Calculated properties

| Compound | Space group | Method | Result |
|---|---|---|---|
| C10H8N6O7 | P-1 | r2SCAN+rVV10 | mean Bader charge (C) 0.47 e; mean Bader charge (H) 0.30 e; mean Bader charge (O) -0.60 e; mean Bader charge (N) -0.49 e |
| LaAu₂O₄ (lanthanum gold oxide) | C2/c, monoclinic | r2SCAN | mean Bader charge (La) 2.22 e; mean Bader charge (Au) 0.97 e; mean Bader charge (O) -1.04 e |
| MgNb4VO12 | P1 | r2SCAN+U | mean Bader charge (Mg) 1.76 e; mean Bader charge (Nb) 2.86 e; mean Bader charge (V) 1.66 e; mean Bader charge (O) -1.24 e |
| La₂Rh₃AlSi₄ (lanthanum rhodium aluminum silicide) | P4̄m2, tetragonal | r2SCAN | mean Bader charge (La) 1.55 e; mean Bader charge (Rh) -1.28 e; mean Bader charge (Al) 1.68 e; mean Bader charge (Si) -0.24 e |
| Ba-In-Ga compound Ba₂In₃Ga₅ | P4̄m2, tetragonal | r2SCAN | mean Bader charge (Ba) 1.24 e; mean Bader charge (In) -0.27 e; mean Bader charge (Ga) -0.33 e |
| Sc4GeAsSe2 | P2/m | r2SCAN | mean Bader charge (Sc) 1.64 e; mean Bader charge (Ge) -1.90 e; mean Bader charge (As) -1.79 e; mean Bader charge (Se) -1.43 e |
| CoLiC₄O₄ | P4̄3m, cubic | r2SCAN | mean Bader charge (Li) 0.92 e; mean Bader charge (Co) 0.62 e; mean Bader charge (C) 0.90 e; mean Bader charge (O) -1.29 e |
| HfSnS₂ (hafnium tin sulfide) | R3̄m, rhombohedral | r2SCAN | mean Bader charge (Hf) 2.07 e; mean Bader charge (Sn) 0.37 e; mean Bader charge (S) -1.22 e |
| Sr₂MnMoN₄ (strontium manganese molybdenum nitride) | Pmmn, orthorhombic | r2SCAN | mean Bader charge (Sr) 1.50 e; mean Bader charge (Mn) 1.26 e; mean Bader charge (Mo) 2.08 e; mean Bader charge (N) -1.58 e |
| ZnCl6 | P-1 | r2SCAN+rVV10 | mean Bader charge (Zn) 1.22 e; mean Bader charge (Cl) -0.20 e |
| Sr2LaFe2O7 | I4/mmm | r2SCAN+U | mean Bader charge (Sr) 1.60 e; mean Bader charge (La) 2.18 e; mean Bader charge (Fe) 1.93 e; mean Bader charge (O) -1.32 e |
| CaBi₂O₄ (calcium bismuth oxide) | Cm, monoclinic | r2SCAN | mean Bader charge (Ca) 1.59 e; mean Bader charge (Bi) 1.83 e; mean Bader charge (O) -1.31 e |
| BaCa₂PdO₅ (barium calcium palladium oxide) | Immm, orthorhombic | r2SCAN | mean Bader charge (Ba) 1.56 e; mean Bader charge (Ca) 1.56 e; mean Bader charge (Pd) 1.46 e; mean Bader charge (O) -1.23 e |
| Zr-Pt-Bi compound Zr₆PtBi | Pm3̄, cubic | r2SCAN | mean Bader charge (Zr) 0.69 e; mean Bader charge (Pt) -2.63 e; mean Bader charge (Bi) -1.53 e |
| VO (vanadium oxide) | Pmmn, orthorhombic | r2SCAN+U | mean Bader charge (V) 1.47 e; mean Bader charge (O) -1.47 e |
| GaAg₂BSe₄ | I4̄, tetragonal | r2SCAN | mean Bader charge (Ag) 0.35 e; mean Bader charge (Ga) 1.06 e; mean Bader charge (B) 0.85 e; mean Bader charge (Se) -0.65 e |
| Y-Cu-Ga compound Y₂Cu₃Ga | Fmmm, orthorhombic | r2SCAN | mean Bader charge (Y) 1.70 e; mean Bader charge (Cu) -0.84 e; mean Bader charge (Ga) -0.89 e |
| Sc-Zn-Sn compound ScZnSn₂ | P4/mmm, tetragonal | r2SCAN | mean Bader charge (Sc) 1.42 e; mean Bader charge (Zn) -0.20 e; mean Bader charge (Sn) -0.61 e |
| BaNd2O4 | Pnma | r2SCAN | mean Bader charge (Ba) 1.52 e; mean Bader charge (Nd) 2.14 e; mean Bader charge (O) -1.45 e |
| Sc-Hf-Al compound Sc₂HfAl₆ | P6/mmm, hexagonal | r2SCAN | mean Bader charge (Sc) 1.33 e; mean Bader charge (Hf) 1.01 e; mean Bader charge (Al) -0.61 e |
| Mg-Co-Rh-Sn compound MgCoRhSn | F4̄3m, cubic | r2SCAN | mean Bader charge (Mg) 1.61 e; mean Bader charge (Co) -0.38 e; mean Bader charge (Rh) -1.38 e; mean Bader charge (Sn) 0.16 e |
| Ca-Pd-Zn compound Ca₃PdZn₈ | R3̄m, rhombohedral | r2SCAN | mean Bader charge (Ca) 1.34 e; mean Bader charge (Pd) -1.16 e; mean Bader charge (Zn) -0.36 e |
| Ba₂TbReO₆ (barium terbium rhenium oxide) | Fm3̄m, cubic | r2SCAN | mean Bader charge (Ba) 1.58 e; mean Bader charge (Tb) 2.12 e; mean Bader charge (Re) 2.58 e; mean Bader charge (O) -1.31 e |
| Cs₂NaCeBr₆ (cesium sodium cerium bromide) | Fm3̄m, cubic | r2SCAN+U | mean Bader charge (Cs) 0.89 e; mean Bader charge (Na) 0.87 e; mean Bader charge (Ce) 1.98 e; mean Bader charge (Br) -0.77 e |